{"formula": "EtSH adsorbed on fluorinated anatase TiO2(101), with 5.2 terminal F and 5.2 bridging F per nm²", "case": "coverage 0.86 per nm², intact", "xc": "rev-vdW-DF2//r2SCAN+rVV10", "remark": "not checked against measurements; the gap nearly closes, so it's sensitive to the cell and method", "energy of adsorption, negative when adsorption is favorable [eV]": -0.36}
{"formula": "Ru(EtCp)2 adsorbed on α-cristobalite SiO2(101) with 2.4 OSiMe3 and 2.4 OH per nm²", "case": "coverage 0.61 per nm², intact", "xc": "HSE06-D3//r2SCAN+rVV10", "remark": "not checked against measurements; one of several forms of this termination", "energy of adsorption, negative when adsorption is favorable [eV]": -0.70}